{"formula": "Si-O bond-breaking step in wet etching of Ti silicate by aqueous HF2⁻ (cluster model Si(OH)3-OTi(OH)3)", "case": "3 extra explicit H2O, [etchant] = 1 M, associative pathway", "xc": "ωB97M-V/SMD//B3LYP-D4", "remark": "this method missed its lab check; includes the metal's uptake of water; the metal may hold too few waters; forms with a further bridge, which can be much lower, were left out", "ΔG(separated reactants → reactant complex) at 25 °C [kJ mol⁻¹]": -5.3, "activation free energy ΔG‡ from the isolated reactants to TS1 at 25 °C (H transfer with formation of the Si-F bond) [kJ mol⁻¹]": 44.1, "G(adduct intermediate) − G(separated reactants) at 25 °C [kJ mol⁻¹]": 18.1, "G_rel(TS2) at 25 °C (Si–O bond rupture, isolated reactants = 0) [kJ mol⁻¹]": 33.0, "Gibbs energy ΔG of the post-reactive complex relative to the reactants at infinite separation (25 °C) [kJ mol⁻¹]": 7.2}
{"formula": "aqueous In–As oxidation reaction between Cl2 and the In(OH)2(H2O)–AsH2 molecular cluster model of InAs", "case": "stepwise oxidation mechanism, 3 additional explicit waters, etchant concentration 1 mol/L", "xc": "ωB97M-V/SMD//B3LYP-D4", "remark": "this method missed its lab check; includes the metal's uptake of water; the metal may hold too few waters", "ΔG(separated reactants → reactant complex) at 25 °C [kJ mol⁻¹]": 3.6, "Gibbs energy of the first transition state relative to the separated reactants (In-Cl forms, As-Cl forms and Cl-Cl breaks, 25 °C) [kJ/mol]": 31.1, "Gibbs energy of the intermediate relative to the separated reactants (with the bond whole and a new group other than water on the metal after the oxidant has split, 25 °C) [kJ/mol]": -253.3, "free energy of the second transition state (In–As bond breaking and 3 hydrogen transfers) with respect to the isolated reactants at 25 °C [kJ mol⁻¹]": -236.6, "Gibbs energy ΔG of the post-reactive complex relative to the reactants at infinite separation (25 °C) [kJ mol⁻¹]": -316.4}
{"formula": "Si–Si bond scission by HF2⁻ in water for the silicon model cluster Si(SiH3)2(OH)–SiH3", "case": "no further explicit waters, etchant at 1 mol/L, associative path", "xc": "ωB97M-V/C-PCM//B3LYP-D4", "remark": "this method missed its lab check; with so few waters the separated reactants lie too high, so the etchant seems too reactive", "ΔG(separated reactants → reactant complex) at 25 °C [kJ mol⁻¹]": 4.1, "activation free energy ΔG‡ from the isolated reactants to TS1 at 25 °C (H transfer with formation of the Si-F bond) [kJ mol⁻¹]": 53.2, "G(adduct intermediate) − G(separated reactants) at 25 °C [kJ mol⁻¹]": 18.6, "relative Gibbs energy of TS2 at 25 °C (Si-Si bond cleavage and 2 H transfers, separated reactants = 0) [kJ mol⁻¹]": 57.4, "Gibbs energy ΔG of the post-reactive complex relative to the reactants at infinite separation (25 °C) [kJ mol⁻¹]": -109.0}
{"formula": "acidic Si–O hydrolysis (cluster: Si(OH)3-OSi(OH)3, model for: SiO2, etchant: aq. H3O⁺)", "case": "1 further explicit water, etchant at 1 mol/L, associative path", "xc": "LC-ωPBE-D3(BJ)/SMD//B3LYP-D4", "remark": "this method missed its lab check; with so few waters the separated reactants lie too high, so the etchant seems too reactive", "ΔG(separated reactants → reactant complex) at 25 °C [kJ mol⁻¹]": 24.4, "G(adduct intermediate) − G(separated reactants) at 25 °C [kJ mol⁻¹]": 76.7, "free energy of the second transition state (Si–O bond breaking and hydrogen transfer) with respect to the isolated reactants at 25 °C [kJ mol⁻¹]": 85.9, "Gibbs energy ΔG of the post-reactive complex relative to the reactants at infinite separation (25 °C) [kJ mol⁻¹]": 45.9}
{"formula": "cleavage of the Si–N bond of the silicon nitride cluster model Si(NH2)2F-NHSiH3 by H3PO4 in aqueous solution", "case": "4 extra explicit H2O, [etchant] = 1 M, associative pathway", "xc": "r²SCAN-D4/SMD//B3LYP-D4", "remark": "this method missed its lab check", "ΔG(separated reactants → reactant complex) at 25 °C [kJ mol⁻¹]": 0.9, "relative Gibbs energy of TS1 (Si-O formation, 25 °C, separated reactants taken as zero) [kJ mol⁻¹]": 0.5, "ΔG(INT1, adduct) at 25 °C relative to separated reactants [kJ mol⁻¹]": -40.7, "ΔG‡ of TS2 (2 H transfers) measured from the separated reactants at 25 °C [kJ mol⁻¹]": -25.8, "G_rel of intermediate 2 (adduct, 25 °C, reference: reactants at infinite separation) [kJ mol⁻¹]": -64.4, "TS3 free energy referenced to the free reactants (Si-O bond making, 25 °C) [kJ mol⁻¹]": -40.0}
{"formula": "Si–C bond cleavage by aqueous HF2⁻ in the low-k organosilicate cluster model Si(OH)F2-CH3", "case": "3 extra explicit H2O, [etchant] = 1 M, associative pathway", "xc": "PBE0-D3(BJ)/SMD//B3LYP-D4", "remark": "this method missed its lab check", "ΔG(separated reactants → reactant complex) at 25 °C [kJ mol⁻¹]": 17.1, "relative Gibbs energy of TS1 (Si-F formation, 25 °C, separated reactants taken as zero) [kJ mol⁻¹]": 37.3, "ΔG(INT1, adduct) at 25 °C relative to separated reactants [kJ mol⁻¹]": 20.9, "ΔG‡ of TS2 (Si–F bond making with H transfer, 25 °C) measured from the separated reactants [kJ mol⁻¹]": 81.4, "G_rel of intermediate 2 (adduct, 25 °C, reference: reactants at infinite separation) [kJ mol⁻¹]": 77.7, "free energy at 25 °C of the third activated complex (3 hydrogen transfers) with the separated reactants taken as zero [kJ mol⁻¹]": 83.1}
{"formula": "hydrolysis of the Si–N bond in the silicon nitride cluster model Si(NH2)2(OH)-NH2 by water in aqueous solution", "case": "3 additional explicit water molecules, pure water, associative mechanism", "xc": "r²SCAN-D4/SMD//B3LYP-D4", "remark": "this method missed its lab check", "ΔG(separated reactants → reactant complex) at 25 °C [kJ mol⁻¹]": 3.1, "free energy of TS1 with respect to the isolated reactants at 25 °C (Si–O formation with 2 H transfers) [kJ mol⁻¹]": 39.0, "G(adduct intermediate) − G(separated reactants) at 25 °C [kJ mol⁻¹]": -15.9, "G_rel(TS2) at 25 °C (Si–N bond rupture, isolated reactants = 0) [kJ mol⁻¹]": -8.4, "Gibbs energy ΔG of the post-reactive complex relative to the reactants at infinite separation (25 °C) [kJ mol⁻¹]": -78.1}
{"formula": "attack of HF2⁻ on Si(OH)3-CH2SiH3 (a cluster representing SiC or SiCO) with Si–C cleavage in water", "case": "4 extra explicit H2O, [etchant] = 1 M, associative pathway", "xc": "PBE0-D3(BJ)/SMD//B3LYP-D4", "remark": "this method missed its lab check", "ΔG(separated reactants → reactant complex) at 25 °C [kJ mol⁻¹]": 0.8, "relative Gibbs energy of TS1 (Si-F formation, 25 °C, separated reactants taken as zero) [kJ mol⁻¹]": 61.7, "G(adduct intermediate) − G(separated reactants) at 25 °C [kJ mol⁻¹]": 37.2, "ΔG(TS2) vs. separated reactants (Si–C scission, 3 H transfers, 25 °C) [kJ mol⁻¹]": 135.2, "Gibbs energy ΔG of the post-reactive complex relative to the reactants at infinite separation (25 °C) [kJ mol⁻¹]": -73.0}
{"formula": "H2F3⁻-induced splitting of the Si–N bond of the water-solvated silicon nitride cluster Si(NHSiH3)3-NH2", "case": "3 extra explicit H2O, [etchant] = 1 M, associative pathway", "xc": "ωB97M-V/SMD//B3LYP-D4", "remark": "this method missed its lab check", "ΔG(separated reactants → reactant complex) at 25 °C [kJ mol⁻¹]": -2.3, "relative Gibbs energy of TS1 (Si-F formation, 25 °C, separated reactants taken as zero) [kJ mol⁻¹]": 18.6, "G(adduct intermediate) − G(separated reactants) at 25 °C [kJ mol⁻¹]": -47.1, "free energy of the second transition state (Si–N bond breaking and hydrogen transfer) with respect to the isolated reactants at 25 °C [kJ mol⁻¹]": -22.8, "Gibbs energy ΔG of the post-reactive complex relative to the reactants at infinite separation (25 °C) [kJ mol⁻¹]": -84.5}
{"formula": "the aqueous cleavage of the Si-Si bond of SiH3-SiH3 (a cluster model of silicon) by HF2⁻ with NH4⁺", "case": "3 further explicit waters, etchant at 1 mol/L, its parts already together, associative path", "xc": "ωB97M-V/C-PCM//B3LYP-D4", "remark": "this method missed its lab check", "ΔG(separated reactants → reactant complex) at 25 °C [kJ mol⁻¹]": 31.7, "relative Gibbs energy of TS1 (Si-F formation, 25 °C, separated reactants taken as zero) [kJ mol⁻¹]": 84.9, "G(adduct intermediate) − G(separated reactants) at 25 °C [kJ mol⁻¹]": 73.3, "ΔG(separated reactants → TS2) at 25 °C (H transfer with Si–Si bond breaking) [kJ mol⁻¹]": 107.9, "Gibbs energy ΔG of the post-reactive complex relative to the reactants at infinite separation (25 °C) [kJ mol⁻¹]": -75.2}
{"formula": "Si–Ge bond oxidation by aqueous H2O2/HF in the SiH2(GeH3)-GeH3 cluster model of SiGe", "case": "extra explicit H2O: 3, etchant: 1 M and preassociated, oxidation: single-step", "xc": "PBE0-D3(BJ)/SMD//B3LYP-D4", "remark": "this method missed its lab check", "ΔG(separated reactants → reactant complex) at 25 °C [kJ mol⁻¹]": 24.4, "Gibbs energy of the transition state relative to the separated reactants (Si-O forms, Ge-O forms, Si-Ge breaks, O-O breaks and 4 H transfers, 25 °C) [kJ/mol]": 113.7, "Gibbs energy ΔG of the post-reactive complex relative to the reactants at infinite separation (25 °C) [kJ mol⁻¹]": -387.1}
{"formula": "aqueous-phase hydrolysis of the Si–O linkage in Si(CH3)(OH)2-OSiH3, a cluster mimicking a low-dielectric-constant organosilicate, with the assistance of H2SO4", "case": "associative reaction path, 1 M etchant as a preformed complex, 3 added explicit waters", "xc": "PBE0-D3(BJ)/SMD//B3LYP-D4", "remark": "this method missed its lab check", "ΔG(separated reactants → reactant complex) at 25 °C [kJ mol⁻¹]": 14.9, "relative Gibbs energy of TS1 (Si-O formation, 25 °C, separated reactants taken as zero) [kJ mol⁻¹]": 74.4, "ΔG(INT1, adduct) at 25 °C relative to separated reactants [kJ mol⁻¹]": 68.3, "TS2 free energy referenced to the free reactants (H-transfer step, T = 25 °C) [kJ mol⁻¹]": 70.3, "G_rel of intermediate 2 (adduct, 25 °C, reference: reactants at infinite separation) [kJ mol⁻¹]": 71.6, "Gibbs free energy of TS3 (Si-O bond cleavage and H transfer) relative to the separated reactants at 25 °C [kJ mol⁻¹]": 81.4}